{"formula": "(110) cubic ZrAuIn surface", "sg": "F4̄3m, no. 216", "case": "11.3 Å thin film", "xc": "DFT (r2SCAN)", "⟨dNN⟩ [Å]": 2.765, "film thickness t from the outermost nuclear positions [Å]": 9.123, "minimum atomic pair distance r_min [Å]": 2.737}
{"formula": "MgFeF4", "sg": "C2/c", "case": "(001) surface, 7.1 Å film", "xc": "DFT (r2SCAN)", "⟨dNN⟩ [Å]": 1.949, "film thickness t from the outermost nuclear positions [Å]": 6.955, "minimum atomic pair distance r_min [Å]": 1.904}
{"formula": "Ni4CuAl3", "sg": "P4/mmm", "case": "(110) surface, 10.2 Å film", "xc": "DFT (r2SCAN)", "⟨dNN⟩ [Å]": 2.411, "film thickness t from the outermost nuclear positions [Å]": 8.289, "minimum atomic pair distance r_min [Å]": 2.332}
{"formula": "TaNiB", "sg": "Cmcm", "case": "(001) surface, 6.1 Å film", "xc": "DFT (r2SCAN)", "⟨dNN⟩ [Å]": 2.108, "film thickness t from the outermost nuclear positions [Å]": 4.540, "minimum atomic pair distance r_min [Å]": 1.778}